Simulation summary

EuY2TaO7 in Cmcm, 151Eu Mössbauer spectrum; r²SCAN; Eu isomer shift relative to EuF$_{3}$ -0.1 mm/s
triclinic Cu1 Eu2 Ge4 O12 in P$\bar{1}$, no. 2, Eu-151 Moessbauer spectrometry; r²SCAN; Eu isomer shift relative to EuF$_{3}$ 1.9 mm/s
rock-salt europium monosulfide, Eu-151 Moessbauer spectrometry; r2SCAN+rVV10; Eu isomer shift relative to EuF$_{3}$ -10.3 mm/s; Eu Mössbauer quadrupole coupling constant e²qQ 0.00 mm/s
CaEuFeNbO6 in F-43m, 151Eu Mössbauer spectrum; r²SCAN; Eu isomer shift relative to EuF$_{3}$ -11.5 mm/s; Eu Mössbauer quadrupole coupling constant e²qQ 0.00 mm/s
orthorhombic EuAl$_{2}$S$_{4}$ (europium thioaluminate) in Cccm, no. 66, Eu-151 Moessbauer spectrometry; r²SCAN; Eu isomer shift relative to EuF$_{3}$ -14.1 mm/s; Eu Mössbauer quadrupole coupling constant e²qQ 9.44 mm/s; main component V$_{zz}$ of the EFG tensor at Eu 7.51 ×10²¹ V/m²; EFG asymmetry parameter η at the Eu site 0.40
cubic Eu1 H6 Sr1 Tc1 in F$\bar{4}$3m, no. 216, Eu-151 Moessbauer spectrometry; r²SCAN; Eu isomer shift relative to EuF$_{3}$ -7.7 mm/s; Eu Mössbauer quadrupole coupling constant e²qQ 8.88 mm/s; main component V$_{zz}$ of the EFG tensor at Eu 7.06 ×10²¹ V/m²; EFG asymmetry parameter η at the Eu site 0.00
tetragonal Ag1 Eu1 F1 Se1 in P4/nmm, no. 129, Eu-151 Moessbauer spectrometry; r²SCAN; Eu isomer shift relative to EuF$_{3}$ -13.3 mm/s; Eu Mössbauer quadrupole coupling constant e²qQ 7.48 mm/s; main component V$_{zz}$ of the EFG tensor at Eu 5.95 ×10²¹ V/m²; EFG asymmetry parameter η at the Eu site 0.00
orthorhombic Eu1 Lu2 O4 in Pnma, no. 62, Eu-151 Moessbauer spectrometry; r²SCAN; Eu isomer shift relative to EuF$_{3}$ -11.9 mm/s; Eu Mössbauer quadrupole coupling constant e²qQ -6.35 mm/s; main component V$_{zz}$ of the EFG tensor at Eu -5.05 ×10²¹ V/m²; EFG asymmetry parameter η at the Eu site 0.79
Eu2V2O7 in C2/m, 151Eu Mössbauer spectrum; r²SCAN; Eu isomer shift relative to EuF$_{3}$ -8.4 mm/s
orthorhombic Eu2 F7 Rb1 in Cmmm, no. 65, Eu-151 Moessbauer spectrometry; r²SCAN; Eu isomer shift relative to EuF$_{3}$ 2.3 mm/s
trigonal Eu1 I1 Ni1 O6 in P312, no. 149, Eu-151 Moessbauer spectrometry; r²SCAN; Eu isomer shift relative to EuF$_{3}$ -1.8 mm/s
Sr2EuNbO6 in P21/c, 151Eu Mössbauer spectrum; r²SCAN; Eu isomer shift relative to EuF$_{3}$ 2.8 mm/s
monoclinic Eu1 P1 S3 in P2$_{1}$/c, no. 14, Eu-151 Moessbauer spectrometry; r²SCAN; Eu isomer shift relative to EuF$_{3}$ -13.4 mm/s; Eu Mössbauer quadrupole coupling constant e²qQ -5.30 mm/s; main component V$_{zz}$ of the EFG tensor at Eu -4.21 ×10²¹ V/m²; EFG asymmetry parameter η at the Eu site 0.55
trigonal B12 Eu1 H12 in P31c, no. 159, Eu-151 Moessbauer spectrometry; r²SCAN; Eu isomer shift relative to EuF$_{3}$ -15.2 mm/s; Eu Mössbauer quadrupole coupling constant e²qQ -6.08 mm/s; main component V$_{zz}$ of the EFG tensor at Eu -4.84 ×10²¹ V/m²; EFG asymmetry parameter η at the Eu site 0.00
orthorhombic Eu1 Hf1 S3 in Pnma, no. 62, Eu-151 Moessbauer spectrometry; r²SCAN; Eu isomer shift relative to EuF$_{3}$ -11.1 mm/s; Eu Mössbauer quadrupole coupling constant e²qQ -9.36 mm/s; main component V$_{zz}$ of the EFG tensor at Eu -7.44 ×10²¹ V/m²; EFG asymmetry parameter η at the Eu site 0.28
tetragonal Br3 Ca2 Eu1 Sb1 in P4/mmm, no. 123, Eu-151 Moessbauer spectrometry; r2SCAN+rVV10; Eu isomer shift relative to EuF$_{3}$ -12.2 mm/s; Eu Mössbauer quadrupole coupling constant e²qQ -20.84 mm/s; main component V$_{zz}$ of the EFG tensor at Eu -16.6 ×10²¹ V/m²; EFG asymmetry parameter η at the Eu site 0.00
monoclinic Eu1 F5 Ni1 in C2/c, no. 15, Eu-151 Moessbauer spectrometry; r²SCAN; Eu isomer shift relative to EuF$_{3}$ 0.4 mm/s
rhombohedral As1 Eu6 O12 in R$\bar{3}$, no. 148, Eu-151 Moessbauer spectrometry; r²SCAN; Eu isomer shift relative to EuF$_{3}$ 2.3 mm/s
hexagonal Co1 Eu1 O1 Se1 in P6$_{3}$mc, no. 186, Eu-151 Moessbauer spectrometry; r²SCAN; Eu isomer shift relative to EuF$_{3}$ -8.4 mm/s
trigonal Cd2 Eu1 Sb2 in P$\bar{3}$m1, no. 164, Eu-151 Moessbauer spectrometry; r2SCAN+rVV10; Eu isomer shift relative to EuF$_{3}$ -11.9 mm/s; Eu Mössbauer quadrupole coupling constant e²qQ 2.11 mm/s; main component V$_{zz}$ of the EFG tensor at Eu 1.68 ×10²¹ V/m²; EFG asymmetry parameter η at the Eu site 0.00
tetragonal Eu1 Pb1 in P4/mmm, no. 123, Eu-151 Moessbauer spectrometry; r²SCAN; Eu isomer shift relative to EuF$_{3}$ -9.2 mm/s; Eu Mössbauer quadrupole coupling constant e²qQ -8.10 mm/s; main component V$_{zz}$ of the EFG tensor at Eu -6.45 ×10²¹ V/m²; EFG asymmetry parameter η at the Eu site 0.00
monoclinic B2 Eu1 F8 in C2/m, no. 12, Eu-151 Moessbauer spectrometry; r²SCAN; Eu isomer shift relative to EuF$_{3}$ -17.1 mm/s; Eu Mössbauer quadrupole coupling constant e²qQ -17.20 mm/s; main component V$_{zz}$ of the EFG tensor at Eu -13.7 ×10²¹ V/m²; EFG asymmetry parameter η at the Eu site 0.71
Eu2AmMoO6 in P-1, 151Eu Mössbauer spectrum; r²SCAN; Eu isomer shift relative to EuF$_{3}$ -8.4 mm/s
EuCu in Pm-3m, 151Eu Mössbauer spectrum; r²SCAN; Eu isomer shift relative to EuF$_{3}$ -5.4 mm/s; Eu Mössbauer quadrupole coupling constant e²qQ 0.00 mm/s